| formula | space group | case | method | remark | result |
|---|---|---|---|---|---|
| dissociation of adsorbed RuCl2(CO)3 into adsorbed RuCl(CO)3 and Cl on B-precovered Ru(0001) (23.6 B atoms per nm²) | - | slab cell with a surface area of 1.02 nm² | RPBE//rev-vdW-DF2 | the surface itself rearranges; the layer has a lower arrangement that the search missed; the saddle has no imaginary mode on a rigid slab; the search may have missed a lower arrangement of the layer; further bonds break past the saddle | Ea from the adsorbed reactant 0.26 eV |
| cubic PtAl2 | Fm-3m, cubic | C1 (fluorite) structure, hydrostatic pressure held at 4 GPa, pulled along [100] with the remaining stresses relaxed to that hydrostatic state, stress and strain zeroed after pressurization | DFT-r2SCAN | past the first instability in r2SCAN | frequency of the softest non-translational phonon mode in a small supercell under 10% tensile strain (negative values denote imaginary modes) 0.68 THz; frequency of the softest non-translational phonon mode in a small supercell under 12.5% tensile strain (negative values denote imaginary modes) -1.19 THz; frequency of the softest non-translational phonon mode in a small supercell under 20% tensile strain (negative values denote imaginary modes) -2.30 THz; frequency of the softest non-translational phonon mode in a small supercell under 32.5% tensile strain (negative values denote imaginary modes) -2.48 THz; frequency of the softest non-translational phonon mode in a small supercell under 50% tensile strain (negative values denote imaginary modes) -5.96 THz |
| CH3C(CH3)NH adsorbed on Al-terminated Ni2Al3(10-11) | - | - | r2SCAN+rVV10//rev-vdW-DF2 | the same calculation in rev-vdW-DF2 missed its lab check | binding energy to the surface (negative if bound) -2.40 eV; E_form (ref. CH4(g), NH3(g), H2(g)) 1.12 eV |
| indium gallium oxide (amorphous, 1 In per 1 Ga) | - | In atom (neighbours O at 2.08, 2.15, 2.16, 2.22 and 2.44 Å; H at 1.82 Å; nearest metal Ga at 3.03 Å; 1.82 Å from the defect) at an O vacancy holding one H (charge -1; as H on metal; the missing O was bonded to 3 In and 1 Ga; nearest metals In at 1.6 Å, Ga at 1.7 Å, In at 2.4 Å, In at 2.4 Å and Ga at 3.6 Å) | DFT-r2SCAN | not checked against measurements; a learned potential made the glass; metals trap two of the electrons, and in HSE06 such forms are almost never as stable as charge +1; without the cell's charged background, about 0.2 eV higher per unit of positive charge; with the core hole its sign may differ | initial-state indium 1s core-electron binding energy minus its mean value in the film without defects 0.19 eV; change in the atom's initial-state In 1s binding energy on introducing the defect -0.04 eV |
| (10-10) face of beta-Si3N4 carrying 4.5 NH2 sites and 4.5 NH sites per nm² | - | band of the Si-N stretch of NH2 bonded to Si (mixed with the motion of the slab's own bonds; 6 modes per cell) at the reacting site before the step N-H* + HfCl4 → N-HfCl3* + HCl, 1.3 nm² per periodic cell | rev-vdW-DF2 | not checked against measurements | per-cell infrared absorption intensity for light polarized normal to the surface 190 km/mol |
| amorphous Ga-Zn oxide (Ga:Zn = 1:2) | - | O atom (of a hydroxyl; neighbours Zn at 1.97 Å (which has 4 O), Zn at 2.01 Å (5 O), Zn at 2.05 Å (4 O); H at 0.980 Å; 0.98 Å from the defect) at interstitial H (charge +1; as a hydroxyl; nearest metals Zn at 2.3 Å, Zn at 2.4 Å, Ga at 2.5 Å, Zn at 2.5 Å and Zn at 2.6 Å), 1 eV broadening, energy scale calibrated to ZnO's measured peak | LAK with a full core hole on r2SCAN geometries | such values missed their lab check; a learned potential made the glass | leading-edge position of the O K-edge XAS at σ_abs = 0.25 Mb 534.29 eV; center of gravity of the O K-edge absorption from 528 to 548 eV 539.50 eV; 1st peak energy in O K-XANES (of 2 peaks) 536.8 eV; energy of the 2nd of 2 maxima in the oxygen K-edge X-ray absorption spectrum 544.0 eV |
| monoclinic HfO2 | P21/c | N on O's site next to Y on Hf's site, charge -1, spin 1/2, on the O site with 4 Hf at a mean 2.20 Å, about C1 symmetry, nucleus: O with 3 Hf at 2.13 to 2.19 Å and 1 Y at 2.24 Å, 2.73 Å from the atom with the most spin | r2SCAN on HSE06 geometries | this charge is never the stable one; in a test radical the isotropic part was over 25% off the all-electron value | isotropic part of the ¹⁷O hyperfine tensor -7.59 MHz; ¹⁷O dipolar hyperfine coupling T (A∥ = a_iso + 2T) -4.26 MHz |
| Al(C2H5)2(dmap) adsorbed on Al/Cu-terminated η2-CuAl(001) (axes b < c < a) | - | dmap: 1-dimethylamino-2-propoxide | rev-vdW-DF2 | this method missed its lab check on binding energies | G_ads (harmonic), 10 Pa, 200 °C -0.60 eV; G_ads (harmonic), 10 Pa, 300 °C -0.29 eV; G_ads (harmonic), 10 Pa, 400 °C 0.01 eV |